First-principles data

DFT-PBEsol run on SrCuNiAs2 (I-4m2), (100) surface, 6.2 Å film finished: surface formation energy = 1.04 J m⁻²
PET-OMAD-S+D3(BJ) (machine-learned potential) run on monoclinic Bi2Sb4Te9 (C2/m), 2D form, N = 2 layers finished: cleavage energy = 0.78 J m⁻²
DFT (LDA) run on monoclinic TiSnSSe3 (Cm), 2D form, N = 3 layers finished: mean density of states in a window of roughly ±0.2 eV centred on EF = 0.247 states/eV per atom
PET-MAD-S 1.6 (machine-learned potential) run on rhombohedral ordered Ta0.5Nb0.5C (R-3m), neutral Nb monovacancy, 28-atom supercell, referenced to the pure elements finished: formation energy = 3.95 eV
DFT-PBE run on orthorhombic HfTiN (Pmn21), (100) face, 4.7 Å thick finished: electron work function = 3.48 eV
DFT (LDA) run on orthorhombic ordered Hf0.5Ti0.5Ge (Amm2), (010) face, 3.8 Å thick finished: electron work function = 4.35 eV
DFT-PBEsol run on hexagonal CaMg2 (P63/mmc), (10-10) face, 16.1 Å thick finished: electron work function = 3.19 eV
r²SCAN+D3(BJ) run on trigonal WSSe (P-3m1), 2D form, layer number N = 1 (remark: doubtful) finished: hole conductivity effective mass (directional harmonic mean) = 0.438 m₀
DFT (r2SCAN) run on A15 Nb3Sn (Pm-3n), Zr incorporated on the Nb sublattice, 8.33% Zr-doped finished: length of lattice vector a = 5.330 Å, ⟨dNN⟩ (dopant site, 14-fold coordination) = 3.125 Å, relative change in mean atomic volume = 1.572 %
DFT-PBEsol run on trigonal ordered PbS0.5Se0.5 (P3m1), neutral Se-on-S antisite, 36-atom supercell, referenced to the pure elements finished: formation energy = -0.01 eV
DFT-PBEsol run on B2 RuZr (Pm-3m), (110) surface, 11.4 Å film finished: calculated bandgap energy = 0.00 eV
DFT-PBE run on tetragonal RuCoAl4 (I4/mmm) finished: calculated bandgap energy = 0.00 eV